Simulation summary

According to HSE06-D3(BJ)//r²SCAN+rVV10, the etch step (*Si)SiH2(OH) + HCl(g) → *SiH + SiH2Cl(OH)(g) (HCl breaking the last Si-Si back bond) on H-terminated Si(111) (one H per surface Si atom) (simulation cell of 1.15 nm²) (remark: not checked against measurements) has an adsorption energy before reaction (negative if bound) of -0.34 eV, a reaction energy (from the separated reactants to the separated products) of -0.61 eV, a reaction energy (from the separated reactants to the adsorbed products, before desorption) of -0.92 eV and a desorption energy of the gaseous product of 0.31 eV.